DFT results

crystal; space group; case; method; remark; binding energy (positive if they attract) [eV]
Cu; Fm-3m; Mg-Cl pair (Mg on Cu's site and Cl on Cu's site), 108-site supercell, 2.51 Å apart, on lattice sites 2.53 Å apart, sharing 4 host neighbours; DFT (r2SCAN); this method missed its lab check on indium's pairs in Cu and Ag; 0.232